{"formula": "Mg4Ag2In5", "sg": "P2/m", "xc": "DFT (r2SCAN)", "plasma frequency [eV]": 6.28, "rms electron group velocity at E_F [×10⁵ m/s]": 10.1, "ρλ [×10⁻¹⁶ Ω m²]": 13.4, "min. plasma freq. [eV]": 5.61, "ħω_p (max) [eV]": 7.17, "ρλ along the most favorable axis [×10⁻¹⁶ Ω m²]": 11.2}
{"formula": "La4YGa5", "sg": "P4/mmm", "xc": "DFT (r2SCAN)", "plasma frequency [eV]": 3.40, "rms electron group velocity at E_F [×10⁵ m/s]": 5.07, "ρλ [×10⁻¹⁶ Ω m²]": 26.1, "min. plasma freq. [eV]": 2.74, "ħω_p (max) [eV]": 3.69, "ρλ along the most favorable axis [×10⁻¹⁶ Ω m²]": 21.7}
{"formula": "Ti5Ge2Sb2", "sg": "Cmce", "xc": "DFT (r2SCAN)", "plasma frequency [eV]": 1.78, "rms electron group velocity at E_F [×10⁵ m/s]": 2.02, "ρλ [×10⁻¹⁶ Ω m²]": 33.4, "min. plasma freq. [eV]": 1.50, "ħω_p (max) [eV]": 1.93, "ρλ along the most favorable axis [×10⁻¹⁶ Ω m²]": 28.2}
{"formula": "Fe2Pt5", "sg": "C2/c", "xc": "DFT (r2SCAN)", "plasma frequency [eV]": 3.61, "rms electron group velocity at E_F [×10⁵ m/s]": 3.23, "ρλ [×10⁻¹⁶ Ω m²]": 16.7, "min. plasma freq. [eV]": 3.20, "ħω_p (max) [eV]": 3.84, "ρλ along the most favorable axis [×10⁻¹⁶ Ω m²]": 14.8}
{"formula": "YTi2Co9", "sg": "R-3m", "xc": "DFT (r2SCAN)", "plasma frequency [eV]": 2.81, "rms electron group velocity at E_F [×10⁵ m/s]": 1.99, "ρλ [×10⁻¹⁶ Ω m²]": 16.5, "min. plasma freq. [eV]": 2.75, "ħω_p (max) [eV]": 2.94, "ρλ along the most favorable axis [×10⁻¹⁶ Ω m²]": 15.6}
{"formula": "Ni3Cu", "sg": "R-3m", "xc": "DFT (r2SCAN)", "plasma frequency [eV]": 6.77, "rms electron group velocity at E_F [×10⁵ m/s]": 4.32, "ρλ [×10⁻¹⁶ Ω m²]": 6.11, "min. plasma freq. [eV]": 6.26, "ħω_p (max) [eV]": 7.01, "ρλ along the most favorable axis [×10⁻¹⁶ Ω m²]": 5.60}
{"formula": "Mg6Pd2Ga", "sg": "Immm", "xc": "DFT (r2SCAN)", "plasma frequency [eV]": 4.45, "rms electron group velocity at E_F [×10⁵ m/s]": 6.67, "ρλ [×10⁻¹⁶ Ω m²]": 17.9, "min. plasma freq. [eV]": 4.18, "ħω_p (max) [eV]": 4.65, "ρλ along the most favorable axis [×10⁻¹⁶ Ω m²]": 15.9}
{"formula": "La2Ni4AuP3", "sg": "P-4m2", "xc": "DFT (r2SCAN)", "plasma frequency [eV]": 3.32, "rms electron group velocity at E_F [×10⁵ m/s]": 3.65, "ρλ [×10⁻¹⁶ Ω m²]": 18.0, "min. plasma freq. [eV]": 1.83, "ħω_p (max) [eV]": 3.85, "ρλ along the most favorable axis [×10⁻¹⁶ Ω m²]": 13.7}
{"formula": "Ca2LaZn3", "sg": "Cmmm", "xc": "DFT (r2SCAN)", "plasma frequency [eV]": 3.28, "rms electron group velocity at E_F [×10⁵ m/s]": 3.86, "ρλ [×10⁻¹⁶ Ω m²]": 19.3, "min. plasma freq. [eV]": 2.93, "ħω_p (max) [eV]": 3.45, "ρλ along the most favorable axis [×10⁻¹⁶ Ω m²]": 17.5}
{"formula": "Zr2Fe3Al", "sg": "P6_3/mmc", "xc": "DFT (r2SCAN)", "plasma frequency [eV]": 1.79, "rms electron group velocity at E_F [×10⁵ m/s]": 1.81, "ρλ [×10⁻¹⁶ Ω m²]": 29.9, "min. plasma freq. [eV]": 1.47, "ħω_p (max) [eV]": 1.93, "ρλ along the most favorable axis [×10⁻¹⁶ Ω m²]": 25.7}
{"formula": "CaBe2Ge2-type PrNi2As2", "xc": "DFT (r2SCAN)", "plasma frequency [eV]": 3.89, "rms electron group velocity at E_F [×10⁵ m/s]": 5.38, "ρλ [×10⁻¹⁶ Ω m²]": 18.5, "min. plasma freq. [eV]": 3.07, "ħω_p (max) [eV]": 4.24, "ρλ along the most favorable axis [×10⁻¹⁶ Ω m²]": 15.2}
{"formula": "MnNb3S6", "sg": "P6_322", "xc": "DFT (r2SCAN)", "plasma frequency [eV]": 2.11, "rms electron group velocity at E_F [×10⁵ m/s]": 3.11, "ρλ [×10⁻¹⁶ Ω m²]": 35.6, "min. plasma freq. [eV]": 1.15, "ħω_p (max) [eV]": 2.46, "ρλ along the most favorable axis [×10⁻¹⁶ Ω m²]": 26.1}
{"formula": "Pd4Zn2InSn", "sg": "P4/mmm", "xc": "DFT (r2SCAN)", "plasma frequency [eV]": 7.35, "rms electron group velocity at E_F [×10⁵ m/s]": 9.96, "ρλ [×10⁻¹⁶ Ω m²]": 9.26, "min. plasma freq. [eV]": 7.03, "ħω_p (max) [eV]": 7.50, "ρλ along the most favorable axis [×10⁻¹⁶ Ω m²]": 8.92}
{"formula": "Hf2ZrNiPt2Al3", "sg": "Amm2", "xc": "DFT (r2SCAN)", "plasma frequency [eV]": 3.28, "rms electron group velocity at E_F [×10⁵ m/s]": 5.81, "ρλ [×10⁻¹⁶ Ω m²]": 27.1, "min. plasma freq. [eV]": 0.81, "ħω_p (max) [eV]": 5.54, "ρλ along the most favorable axis [×10⁻¹⁶ Ω m²]": 9.49}
{"formula": "AuF", "sg": "P2_1/m", "xc": "r²SCAN+rVV10", "plasma frequency [eV]": 0.84, "rms electron group velocity at E_F [×10⁵ m/s]": 2.57, "ρλ [×10⁻¹⁶ Ω m²]": 207, "min. plasma freq. [eV]": 0.38, "ħω_p (max) [eV]": 1.00, "ρλ along the most favorable axis [×10⁻¹⁶ Ω m²]": 134}
{"formula": "Ta3W2", "sg": "I4/mmm", "xc": "DFT (r2SCAN)", "plasma frequency [eV]": 6.99, "rms electron group velocity at E_F [×10⁵ m/s]": 6.09, "ρλ [×10⁻¹⁶ Ω m²]": 6.62, "min. plasma freq. [eV]": 5.79, "ħω_p (max) [eV]": 7.51, "ρλ along the most favorable axis [×10⁻¹⁶ Ω m²]": 5.70}
{"formula": "Nb14FePt", "sg": "P4/mmm", "xc": "DFT (r2SCAN)", "plasma frequency [eV]": 5.73, "rms electron group velocity at E_F [×10⁵ m/s]": 5.51, "ρλ [×10⁻¹⁶ Ω m²]": 8.81, "min. plasma freq. [eV]": 5.69, "ħω_p (max) [eV]": 5.75, "ρλ along the most favorable axis [×10⁻¹⁶ Ω m²]": 8.69}
{"formula": "YbSi3", "sg": "I4/mmm", "xc": "DFT (r2SCAN)", "plasma frequency [eV]": 3.39, "rms electron group velocity at E_F [×10⁵ m/s]": 3.61, "ρλ [×10⁻¹⁶ Ω m²]": 17.1, "min. plasma freq. [eV]": 3.24, "ħω_p (max) [eV]": 3.46, "ρλ along the most favorable axis [×10⁻¹⁶ Ω m²]": 16.5}
{"formula": "Ti3TaPd", "sg": "C2/m", "xc": "DFT (r2SCAN)", "plasma frequency [eV]": 3.02, "rms electron group velocity at E_F [×10⁵ m/s]": 2.73, "ρλ [×10⁻¹⁶ Ω m²]": 15.3, "min. plasma freq. [eV]": 2.23, "ħω_p (max) [eV]": 3.91, "ρλ along the most favorable axis [×10⁻¹⁶ Ω m²]": 9.04}
{"formula": "LaFeSi", "sg": "P4/nmm", "xc": "DFT (r2SCAN)", "plasma frequency [eV]": 2.08, "rms electron group velocity at E_F [×10⁵ m/s]": 2.12, "ρλ [×10⁻¹⁶ Ω m²]": 27.0, "min. plasma freq. [eV]": 1.87, "ħω_p (max) [eV]": 2.45, "ρλ along the most favorable axis [×10⁻¹⁶ Ω m²]": 19.8}
{"formula": "Sc5TeSe5", "sg": "C2/m", "xc": "DFT (r2SCAN)", "plasma frequency [eV]": 3.41, "rms electron group velocity at E_F [×10⁵ m/s]": 4.68, "ρλ [×10⁻¹⁶ Ω m²]": 20.8, "min. plasma freq. [eV]": 2.84, "ħω_p (max) [eV]": 3.94, "ρλ along the most favorable axis [×10⁻¹⁶ Ω m²]": 17.1}
{"formula": "Rh5PdGa6", "sg": "Immm", "xc": "DFT (r2SCAN)", "plasma frequency [eV]": 4.76, "rms electron group velocity at E_F [×10⁵ m/s]": 4.99, "ρλ [×10⁻¹⁶ Ω m²]": 13.6, "min. plasma freq. [eV]": 4.53, "ħω_p (max) [eV]": 5.06, "ρλ along the most favorable axis [×10⁻¹⁶ Ω m²]": 10.6}
{"formula": "BaZnSn", "sg": "P-6m2", "xc": "DFT (r2SCAN)", "plasma frequency [eV]": 1.54, "rms electron group velocity at E_F [×10⁵ m/s]": 3.05, "ρλ [×10⁻¹⁶ Ω m²]": 84.5, "min. plasma freq. [eV]": 0.85, "ħω_p (max) [eV]": 1.79, "ρλ along the most favorable axis [×10⁻¹⁶ Ω m²]": 69.2}
{"formula": "MnSbSe4", "sg": "P2/m", "xc": "r²SCAN+rVV10", "plasma frequency [eV]": 2.63, "rms electron group velocity at E_F [×10⁵ m/s]": 4.18, "ρλ [×10⁻¹⁶ Ω m²]": 32.6, "min. plasma freq. [eV]": 1.98, "ħω_p (max) [eV]": 3.34, "ρλ along the most favorable axis [×10⁻¹⁶ Ω m²]": 22.2}
{"formula": "V3RuRh4", "sg": "Amm2", "xc": "DFT (r2SCAN)", "plasma frequency [eV]": 3.46, "rms electron group velocity at E_F [×10⁵ m/s]": 2.83, "ρλ [×10⁻¹⁶ Ω m²]": 13.1, "min. plasma freq. [eV]": 3.05, "ħω_p (max) [eV]": 3.90, "ρλ along the most favorable axis [×10⁻¹⁶ Ω m²]": 10.5}
{"formula": "ScNiRhIr", "sg": "Pmmm", "xc": "DFT (r2SCAN)", "plasma frequency [eV]": 5.64, "rms electron group velocity at E_F [×10⁵ m/s]": 4.37, "ρλ [×10⁻¹⁶ Ω m²]": 7.16, "min. plasma freq. [eV]": 5.22, "ħω_p (max) [eV]": 6.05, "ρλ along the most favorable axis [×10⁻¹⁶ Ω m²]": 6.20}
{"formula": "TaPtSi", "sg": "Pnma", "xc": "DFT (r2SCAN)", "plasma frequency [eV]": 2.98, "rms electron group velocity at E_F [×10⁵ m/s]": 3.21, "ρλ [×10⁻¹⁶ Ω m²]": 19.3, "min. plasma freq. [eV]": 2.86, "ħω_p (max) [eV]": 3.15, "ρλ along the most favorable axis [×10⁻¹⁶ Ω m²]": 17.6}
{"formula": "YNi2Si2", "sg": "P4/nmm", "xc": "DFT (r2SCAN)", "plasma frequency [eV]": 4.99, "rms electron group velocity at E_F [×10⁵ m/s]": 5.31, "ρλ [×10⁻¹⁶ Ω m²]": 10.8, "min. plasma freq. [eV]": 4.08, "ħω_p (max) [eV]": 5.39, "ρλ along the most favorable axis [×10⁻¹⁶ Ω m²]": 9.17}
{"formula": "CaLa2Pd4Ga3", "sg": "P-4m2", "xc": "DFT (r2SCAN)", "plasma frequency [eV]": 3.51, "rms electron group velocity at E_F [×10⁵ m/s]": 4.00, "ρλ [×10⁻¹⁶ Ω m²]": 16.7, "min. plasma freq. [eV]": 2.25, "ħω_p (max) [eV]": 4.00, "ρλ along the most favorable axis [×10⁻¹⁶ Ω m²]": 12.9}
{"formula": "Zr6RhAl2", "sg": "P-62m", "xc": "DFT (r2SCAN)", "plasma frequency [eV]": 3.69, "rms electron group velocity at E_F [×10⁵ m/s]": 3.13, "ρλ [×10⁻¹⁶ Ω m²]": 12.6, "min. plasma freq. [eV]": 2.28, "ħω_p (max) [eV]": 5.51, "ρλ along the most favorable axis [×10⁻¹⁶ Ω m²]": 6.65}
{"formula": "TiMo3Fe8", "sg": "P3m1", "xc": "DFT (r2SCAN)", "plasma frequency [eV]": 2.39, "rms electron group velocity at E_F [×10⁵ m/s]": 2.01, "ρλ [×10⁻¹⁶ Ω m²]": 19.5, "min. plasma freq. [eV]": 2.39, "ħω_p (max) [eV]": 2.40, "ρλ along the most favorable axis [×10⁻¹⁶ Ω m²]": 19.1}
{"formula": "AuBiAs2", "sg": "C2/m", "xc": "DFT (r2SCAN)", "plasma frequency [eV]": 6.18, "rms electron group velocity at E_F [×10⁵ m/s]": 10.8, "ρλ [×10⁻¹⁶ Ω m²]": 14.7, "min. plasma freq. [eV]": 5.50, "ħω_p (max) [eV]": 7.29, "ρλ along the most favorable axis [×10⁻¹⁶ Ω m²]": 10.3}